Computed values

compound	symmetry	case	theory	remark	result
amorphous 2:1:2 indium-gallium-zinc oxide	-	O atom (bonded to 1 In and 2 Ga; 3.56 Å from the defect) at interstitial H (charge -1; as H on metal; nearest metals Ga at 1.7 Å, In at 1.8 Å, Zn at 3.0 Å, In at 3.0 Å and Zn at 3.1 Å)	HSE06 on r2SCAN geometries	such values missed their lab check; a learned potential made the glass; usually not the lowest form at this charge; includes a lasting rearrangement of the glass	¹⁷O QCC (C_Q) 5.63 MHz
(111)-oriented aluminum with 14.5 × 10¹⁴ oxygen atoms/cm² added to its bare surface	-	recoil ejection of Al from the surface, kick along the outward normal to the Al atom, which has 9 Al-Al and 3 Al-O bonds to the surface and lies 0.72 Å below the highest atom, 0.83 nm² cell at 0 K	r2SCAN	-	mean Al-Al bond length between it and the surface before the kick 2.84 angstrom; mean Al-O bond length between it and the substrate before the kick 1.78 angstrom; atoms-in-molecules (AIM) charge on the kicked Al before the impulse 2.00 e; mean partial charge from Bader analysis on the aluminum attached to it before momentum transfer 1.23 e; mean partial charge from Bader analysis on the oxygen attached to it before momentum transfer -1.70 e
amorphous indium-gallium oxide (3:1 In:Ga)	-	O atom (bonded to 3 In and 1 Ga; 3.29 Å from the defect) at an O vacancy (charge 0; the missing O was bonded to 3 In; nearest metals In at 1.6 Å, In at 2.2 Å, In at 2.6 Å, In at 2.8 Å and Ga at 3.0 Å)	r2SCAN	such values missed their lab check; a learned potential made the glass	¹⁷O QCC (C_Q) -1.53 MHz; quadrupolar asymmetry parameter η_Q 0.43
F-covered α-cristobalite SiO₂(101) (F coverage = 4.9 nm⁻²)	-	surface Si atom (bonded to 3 O, and to N of the adsorbate; 1.8 Å below the adsorbate-free surface's top heavy atom) beside reacted ZrCp(NMe2)3 (split into C9H17FN2Zr (with F from the slab, with no bond to the surface) and C2H6N (on Si)), coverage 0.61 per nm²	r2SCAN+rVV10	other products may be lower	smallest bond length d(Si–O) 1.62 angstrom; longest Si-O bond distance 1.64 angstrom; substrate–adsorbate bond distance d(Si–N) 1.68 angstrom
reaction of H₃PO₄ with HfF₃–OHf(OH)₃ (model compound for HfO₂) that cleaves the Hf–O linkage in aqueous solution	-	3 further explicit waters, etchant at 1 mol/L, a path on which the metal first binds the new group	ωB97M-V/SMD//B3LYP-D4	this method missed its lab check; in ωB97M-V/SMD it lies below a neighboring minimum, so is no barrier from that side; includes the metal's uptake of water; the metal may hold too few waters; forms with a further bridge, which can be much lower, were left out	free energy of the Hf–O bond-forming transition state TS1 relative to the isolated reactants at 25 °C -114.3 kJ mol⁻¹
O-vacancy–H complex near the interface of Al-doped HfO₂/SiO₂ on Si(001)	-	0.5 Å into the amorphous SiO2 from interface 2, the first interface of SiO2 with HfO2	r2SCAN	one site in one model; shallow levels aren't counted; the passivant doesn't stay bonded at the defect; includes a wider rearrangement of the stack	equilibrium charge state at E_F = E_VBM of Si 1 e; stable charge state at the Si CBM -1 e
InGaZnO₄	P2/m	W(In)-Zn(Ga) pair, Ga and Zn ordered in rows, charge 0, spin 1, on the In site with 6 O at a mean 2.19 Å, about Cs symmetry, nucleus: Zn with 4 O at 1.97 to 2.07 Å, part of the defect, 3.62 Å from the atom with the most spin	DD-PBE0 on HSE06 geometries	sensitive to the k-mesh; the isotropic part lacks core polarization	isotropic hyperfine coupling constant of ⁶⁷Zn 2.06 MHz; b(⁶⁷Zn) (hyperfine convention A∥ = a + 2b) 0.15 MHz
RuCl4 adsorbed on Al/Ru-terminated RuAl(110)	-	-	detailed balance with unit sticking on RPBE//rev-vdW-DF2	the same calculation in rev-vdW-DF2 missed its lab check on binding energies	log10(k_d/s⁻¹) for desorption at 200 °C -23.7; log10(k_d/s⁻¹) for desorption at 300 °C -16.4; log10(k_d/s⁻¹) for desorption at 400 °C -11.3
GaN	-	Cd(Ga)-Sc(Ga) pair, charge 0, spin 1/2, about Cs symmetry, nucleus: Cd with 4 N at 2.14 to 2.28 Å, part of the defect, 2.28 Å from the atom with the most spin	HSE06	-	Voronoi atomic spin population ρ 0.041 electrons; integrated s spin density inside the atomic PAW sphere -0.017 electrons; p contribution to the site's PAW-sphere spin magnetisation 0.023 electrons; N_d↑ − N_d↓ in the atom's PAW sphere 0.042 electrons; f-projected spin magnetization within the atom's PAW sphere 0.003 electrons
ZnO	-	Te(O), charge +1, spin 1/2, about C1 symmetry, nucleus: Te with 4 Zn at 2.51 to 2.64 Å, part of the defect and with the most spin	PBEsol on HSE06 geometries	-	Voronoi atomic spin population ρ 0.401 electrons
amorphous indium-zinc oxide (2:1 In:Zn)	-	Zn atom (bonded to 3 O and 1 H; to 4 O without the defect; 1.62 Å from the defect) at an O vacancy holding two H (charge 0; as two H on metals; the missing O was bonded to 1 In and 2 Zn; nearest metals Zn at 2.0 Å, In at 2.1 Å, Zn at 2.3 Å, In at 3.4 Å and In at 3.4 Å)	r2SCAN	such values missed their lab check; a learned potential made the glass	⁶⁷Zn quadrupole coupling constant (C_Q) 24.6 MHz; quadrupolar asymmetry parameter η_Q 0.79
amorphous indium-zinc oxide (1:3 In:Zn)	-	In atom (bonded to 5 O; 2.99 Å from the defect) at interstitial H (charge -1; as a hydroxyl; nearest metals Zn at 2.4 Å, Zn at 2.9 Å, In at 2.9 Å, Zn at 2.9 Å and In at 3.0 Å)	LAK on r2SCAN geometries	such values missed their lab check, which had only other elements; a learned potential made the glass; it may ionize in a larger cell; metals trap two of the electrons, and in HSE06 such forms are almost never as stable as charge +1; includes a lasting rearrangement of the glass	¹¹⁵In NQCC (C_Q) -179 MHz
amorphous HfO₂ with 6.7 OH groups/nm²	-	C atom (bonded to H and 2 C; one of 5 alike) of intact adsorbed PhSH, coverage 0.84 per nm²	r2SCAN ΔSCF on r2SCAN+rVV10 geometries	not checked against measurements; one small patch, and a learned potential made the glass	core-level C 1s binding-energy shift (relative to C bonded to H and 2 C in gaseous PhSH, a mean over 5 such atoms) -0.65 eV; initial-state part of the C 1s shift (relative to C bonded to H and 2 C in gaseous PhSH, a mean over 5 such atoms) 0.53 eV; final-state (screening) part of the C 1s shift (relative to C bonded to H and 2 C in gaseous PhSH, a mean over 5 such atoms) -1.18 eV
structurally reorganized variant of NH₂- and NH-bearing amorphous Si₃N₄	-	one impact of a neutral 25 eV Ne atom, incident along the normal, aimed at a point 0.1 Å from the highest Si atom, on a line that passes 0.60 Å from H 0.7 Å above the top and 0.66 Å from N at the top, slab at 0 K, depths below the host's highest atom, negative above it	r2SCAN molecular dynamics	one trajectory, not a mean; a learned potential made the glass	net potential-energy increase ΔE_p after 27.4 fs 3.90 eV; net potential-energy increase ΔE_p after 36.4 fs 10.70 eV; net potential-energy increase ΔE_p after 48.4 fs 14.35 eV; net potential-energy increase ΔE_p after 59.7 fs 12.77 eV; net potential-energy increase ΔE_p after 70.5 fs 14.81 eV; net potential-energy increase ΔE_p after 80.2 fs 13.29 eV
Al(CH₃)₃ adsorbed on Rh(111) precovered with 2.5 Me-amd per nm²	-	1.57 nm² cell, Me-amd: N,N'-dimethylacetamidinate	rev-vdW-DF2	this method missed its lab check on clean surfaces; an adsorbed state may be short-lived	adsorption energy (negative values indicate binding) -1.55 eV
pristine Ir(111)	-	band of the Ir-C stretch of CH3 bonded to Ir (one mode per cell) at the reacting site before the step Me* → CH2* + H* (earlier: Me is adsorbed alone), 1.0 nm² cell	PBEsol	-	mean internuclear distance r of the bonds taking part in the stretch 2.107 angstrom
hydrogenated amorphous SiC with 42 atomic percent hydrogen (simulated as Si₄₀C₄₄H₆₀)	-	reaction Si-Si + H2S → Si-SH + H-Si of one molecule with one Si-Si bond, at one 2.39 Å bond picked as typical, with the attacked Si bonded to 1 H, 2 C and 1 Si, and the leaving Si to 2 C and 2 Si at angles of 95°, 115° and 130° to the bond, with the molecule beside it, before it reacts	r2SCAN+rVV10	the glass is a bond-switching model	attacked silicon to leaving silicon distance 2.38 angstrom; Si···S separation of the attacked centre and the guest molecule's S 4.52 angstrom; interatomic distance between the reacting molecule's S and the migrating H 1.35 angstrom; separation between the departing silicon and the hydrogen being transferred 5.37 angstrom
acid hydrolysis reaction of SiF₃-OZr(OH)₃ with H₃O⁺ (aqueous Si–O cleavage, Zr silicate cluster model)	-	3 further explicit waters, etchant at 1 mol/L, associative path	ωB97M-V/SMD//B3LYP-D4	this method missed its lab check; the metal has fewer neighbors than in many solids, so may react far more easily than its film; the metal may hold too few waters; forms with a further bridge, which can be much lower, were left out	gas-phase electronic contribution to ΔG‡ at 25 °C 94.5 kJ mol⁻¹; implicit solvation contribution to the free energy barrier at 25 °C -45.5 kJ mol⁻¹; contribution of the zero-point energy change to the free energy of activation at 25 °C -3.1 kJ mol⁻¹; thermal correction to ΔH‡ at 25 °C (ZPE not included) -8.0 kJ mol⁻¹; -TΔS term in the Gibbs free energy barrier at 25 °C 19.0 kJ mol⁻¹
splitting of surface-bound SiHCl₃ into adsorbed SiHCl₂ and one chlorine adatom on the silicon-terminated (112) face of tetragonal WSi₂ precovered with 14.5 fluorine atoms per square nanometer	-	1.24 nm² cell	harmonic transition-state theory on optB88-vdW//rev-vdW-DF2	the same calculation in rev-vdW-DF2 missed its lab check on clean surfaces' barriers; the surface itself rearranges; the layer rearranges into a lower form than its reference; the layer has a lower arrangement that the search missed; counts from the reactant's rearranged layer; the top may be too high, as its layer is in a higher form than the reactant's; may include a further rebuilding of the surface; only an estimate, as no saddle converged	base-10 logarithm of the forward reaction rate constant in s⁻¹ at 200 °C -10.3; base-10 logarithm of the forward reaction rate constant in s⁻¹ at 300 °C -6.4; base-10 logarithm of the forward reaction rate constant in s⁻¹ at 400 °C -3.6
adsorbed SiI₂OCH(CH₃)₂ on Si–Ti-terminated C54-TiSi₂(131) (lattice constants ordered a < b < c)	-	-	RPBE//rev-vdW-DF2	the same calculation in rev-vdW-DF2 missed its lab check; some starts fell apart, so it may be short-lived	formation energy, gas references CH₄, H₂O, SiH₄, HI and H₂ -0.43 eV
reaction Mo(C6H6)* → Mo(cyclo[CCHCHCHCHCH])* + H* on Mo(321)	-	-	RPBE//rev-vdW-DF2	an adsorbate's ring lies on the surface, and has nearly left its metal; the barrier may be too low, as DFT didn't follow the whole path	activation energy from the adsorbed reactant 0.81 eV
(111)-oriented copper with 4.6 × 10¹⁴ oxygen atoms/cm² added to its bare surface	-	recoil ejection of CuO from the surface, kick along the outward normal to the group CuO as a whole with ligands that it shared with its neighbours, which has 9 Cu-Cu and 2 O-Cu bonds to the surface and whose Cu lies 1.10 Å below the highest atom, 0.66 nm² cell at 0 K, one trajectory after a recoil of 7.869 eV	r2SCAN molecular dynamics	-	magnetic moment summed over the atomic spheres of the CuO at 13.34 fs 0.00 μ_B; magnetic moment summed over the atomic spheres of the CuO at 26.01 fs 0.00 μ_B; magnetic moment summed over the atomic spheres of the CuO at 41.71 fs 0.00 μ_B; magnetic moment summed over the atomic spheres of the CuO at 61.47 fs 0.00 μ_B; magnetic moment summed over the atomic spheres of the CuO at 81.3 fs 0.00 μ_B; magnetic moment summed over the atomic spheres of the CuO at 99.22 fs 0.00 μ_B
monoclinic Ga₂O₃	-	Be(Ga)-Mg(Ga) pair, charge -1, spin 1/2, on the Ga site with 4 O at a mean 1.84 Å and the Ga site with 6 O at a mean 2.00 Å, about C1 symmetry, nucleus: Be with 4 O at 1.63 to 1.73 Å, part of the defect, 1.73 Å from the atom with the most spin	DD-PBE0 on HSE06 geometries	-	isotropic ⁹Be HFCC a_iso 3.49 MHz; axial hyperfine constant (A∥ − a_iso)/2 of the ⁹Be nucleus -1.31 MHz; e²qQ/h (⁹Be) 0.77 MHz; Voronoi atomic spin population ρ -0.009 electrons
F/Si(110) at a coverage of one F on every top-layer Si atom	-	etch step (*Si)(*SiF)2SiF + H2O(g) → (*Si)(*SiF)2Si(OH) + HF(g) (H2O replacing F), 1.25 nm² cell	transition-state theory on RPBE//r2SCAN+rVV10	r2SCAN+rVV10 missed its lab check on barriers	log10 of the reaction rate per free site in s⁻¹ from the gas phase at 1 Torr and 25 °C -22.6; log10 of the reaction rate per free site in s⁻¹ from the gas phase at 1 Torr and 250 °C -12.2; log10 of the reaction rate per free site in s⁻¹ from the gas phase at 1 Torr and 600 °C -6.6
CH₃NH₂ adsorbed on the Al/Cu-terminated (001) surface of η2-CuAl, indexed with b < c < a	-	-	rev-vdW-DF2	this method missed its lab check on binding energies	ΔG_ads (harmonic approximation, 200 °C, 10 Pa) -0.10 eV; ΔG_ads (harmonic approximation, 300 °C, 10 Pa) 0.14 eV; ΔG_ads (harmonic approximation, 400 °C, 10 Pa) 0.38 eV
regular Si-O bond near the interface of SiO₂-covered polar Al₀.₂₅Ga₀.₇₅N faces	-	1.4 Å into the amorphous SiO2 from interface 2, the N face, (000-1), of Al0.25Ga0.75N against SiO2, total charge 0, reaction: Si-O + H2 → Si-H + H-O	RPBE	one path at one site in one model; the bonds that change differ from those named; the reactants have a lower arrangement; the products have a lower arrangement; not checked against measurements	reaction energy, ΔE 1.68 eV
anatase TiO₂	-	In(Ti)	HSE06	the host's gap is unsure; not checked against measurements	(2+/+) CTL above the VBM 0.96 eV; (2+/+) CTL below the CBM 2.72 eV; (+/-) CTL above the VBM 1.06 eV; (+/-) CTL below the CBM 2.62 eV
Si vacancy near the interface of a pseudomorphic Ge layer grown on Si(001)	-	2.1 Å into the Si from interface 1, at a site bonded to 4 Si	HSE06	one site in one model; one charge is only metastable; the defect moves or rebonds away from this site; a nearby site is lower; this method missed its lab check	mass-weighted structural difference between the equilibrium geometries in charge states -1 and -2 9.1 amu^½ Å
alpha-Al₂O₃	-	Cl(O)-Cl(O) pair, charge +1, spin 1/2, about C1 symmetry, nucleus: Al with 6 O at 1.93 to 2.01 Å, 2.63 Å from the atom with the most spin	r2SCAN on HSE06 geometries	this charge is never the stable one	aluminum-27 nuclear quadrupole coupling eQV_zz/h -4.03 MHz; Voronoi atomic spin population ρ 0.151 electrons
4H-SiC(0001) with one OH on every top-layer Si atom	-	ordered monolayer of the silanetriol C10H7F17O3Si (O-H* + R-Si(OH)3 → O-Si(OH)2R* + H2O, R = 1H,1H,2H,2H-perfluorodecyl), 3.49 molecules per nm², 2 per cell	r2SCAN+rVV10 on rev-vdW-DF2 geometries	this kind of calculation missed its lab check; on the hexagonally stacked one of this polytype's two terraces; such changes were mostly too negative; the silanes aren't cross-linked; the uncoated slab has two close forms, which differ in work function	change in work function after coating, taken as the vacuum-level step with band bending neglected 0.94 eV
wurtzite BeO	P6₃mc	F(O)-F(O) pair, charge -2, atom: F with 2 Be at 1.53 to 1.67 Å, part of the defect	r2SCAN	leaves out electrons in basins with no nucleus	QTAIM atomic charge of F in the ground state -0.93 e
polar Pca2₁ phase of Hf₀.₅Zr₀.₅O₂ with 6.25 cat.% Sr and 6.25 cat.% W	-	stress-free, one quasi-random Hf14Zr14Sr2W2O64 cell, single domain, axis 1 the long one and 3 along the polarization as counted from fluorite	HSE06	not checked against measurements	elastic modulus C11 247 GPa; elastic modulus C22 361 GPa; elastic modulus C33 363 GPa; elastic modulus C23 115 GPa; elastic modulus C13 70 GPa; elastic modulus C12 92 GPa